Computed values

HSE06 on r2SCAN+rVV10 geometries gives a 180° domain wall on the (010) plane of Pca2_1 HfO2 (unflipped tetragonal pattern, half-cell-shifted polar layers, under 0% (a) and +3% (b) strain orthogonal to the polar axis) (remark: not checked against measurements) a domain wall formation energy (DWE) of 299.3 mJ/m² and a coherent domain-wall motion barrier per step, with O kept in its cation tetrahedron of 3.7 mJ/m².
r2SCAN-D4//ωB97X-D3(BJ) gives gaseous InClBr (name: bromochloroindium) (remark: not checked against measurements) a vertical IP of 8.96 eV, an adiabatic IP of 8.08 eV, an EA_vert of 2.59 eV, an AEA of 3.20 eV and a VDE (anion) of 3.53 eV.
PBEsol predicts that (111)-oriented Pd has a d-band center position of Pd in the first atomic layer, with E_F as zero of -1.79 eV.
HSE06 predicts that an Al atom (bonded to 4 O at 1.71 to 1.78 Å; 0.2 Å into the amorphous Al2O3 from the interface) in a stack of ZrO2 on Al2O3 (both amorphous) (remark: one small model of the interface) has a ground-state intrinsic atomic orbital charge q_IAO of Al of 1.28 e.
HSE06 gives the point defect Ni_{La} in A-lanthana a nearest-neighbour distance d_NN of Ni (neighbour: O), charge -1 of 2.00 Å, a magnitude of the Ni displacement from its lattice site for defect charge -1 of 0.73 Å, a nearest-neighbour distance d_NN of Ni (neighbour: O), charge -2 of 1.94 Å, a magnitude of the Ni displacement from its lattice site for defect charge -2 of 1.18 Å, a nearest-neighbour distance d_NN of Ni (neighbour: O), charge -3 of 1.86 Å and a magnitude of the Ni displacement from its lattice site for defect charge -3 of 1.30 Å.
RPBE ΔSCF on r2SCAN+rVV10 geometries gives a surface W atom (bonded to 10 W, and to 2 C of the adsorbate; level with the adsorbate-free surface's top heavy atom; one of 2 alike) beside intact adsorbed 3-hexyne on W(110) (clean surface) (0.88 nm⁻² coverage) (remark: its lab check passed, but had no case like this) a W 4f7/2 core-electron binding energy (CEBE) from E_F on a scale anchored to one measured line of 31.36 eV and a W 4f7/2 chemical shift referenced to the substrate's own W 4f7/2 line of -0.04 eV.
RPBE//r2SCAN+rVV10 gives the etch step CHF3(g) → CHF2 (on 2 Co) + F (on 3 Co) (CHF3 breaking its C-F bond) on Co (0001) surface, no adsorbates (surface unit cell of 0.84 nm²) (remark: not checked against measurements) an intrinsic activation energy (relative to the adsorbed reactant) of 1.61 eV, an E_TS relative to the separated reactants of 1.77 eV, a reverse activation energy of 1.22 eV and a maximum energy climb along the reaction path, from any state to a later one of 1.77 eV.
PBEsol gives a 5-atom Cu cluster on bare Si0.5Ge0.5(100), with buckled dimers (p(2×2)) (unreacted with the surface) (remark: the same calculation in r2SCAN+rVV10 missed its lab check; an atom lies within the surface; rests on an intact structure that is metastable against reacting with the surface) an energy of the heaped or upright form less the flat-lying form of -0.27 eV.
r2SCAN+rVV10 gives Ni4/Mo(110) (minimum-energy surface-parallel geometry) a minimum intra-cluster Ni-Ni bond length of 2.53 Å, a nearest-neighbor distance to a surface Mo atom of 2.36 Å, a q_B(cluster) of -1.52 e, a net spin magnetisation of the cluster by Hirshfeld partitioning of 0.0 Bohr magnetons and an E_adh, frozen free-cluster reference (positive = bound) of 14.06 eV.
r2SCAN predicts that Li_Zn at the ISF on the (111) plane in zinc telluride (ZnTe) (space group F-43m) (in the q = -1 charge state) has a net atomic charge of Li from Bader analysis, site nearest the fault plane of 0.87 e, a nearest-neighbor distance of Li on the site nearest the fault plane of 2.685 Å, a Bader charge of Li far from the fault of 0.86 e and a distance between Li and its closest neighboring atom, far from the fault of 2.675 Å.
rev-vdW-DF2 predicts that CH3C(O)CHC(CH2)O_ads on ruthenium (10-15) (remark: this method missed its lab check) has a ΔE_f (vs. CH4(g), H2O(g), H2(g)) of 3.25 eV.
r2SCAN+rVV10 predicts that a shorted capacitor of polar (Pca21) Hf0.5Zr0.5O2 (111) between Ru(0001) electrodes (6 cation planes thick, ordered alloy, hcp Ru strained to fit the film, abrupt single-domain model, polarization counted from cubic fluorite, with Si in place of all the outermost cations at its top interface, polarized away from the top interface, planes counted from the interface that the polarization points away from) (remark: not checked against measurements; the film became distorted at an interface) has a local cation–anion polar displacement normal to the interface at cation plane 1 of 0.13 Å, a local cation–anion polar displacement normal to the interface at cation plane 2 of 0.18 Å, a local cation–anion polar displacement normal to the interface at cation plane 3 of 0.18 Å, a local cation–anion polar displacement normal to the interface at cation plane 4 of 0.18 Å, a local cation–anion polar displacement normal to the interface at cation plane 5 of 0.18 Å and a local cation–anion polar displacement normal to the interface at cation plane 6 of 0.23 Å.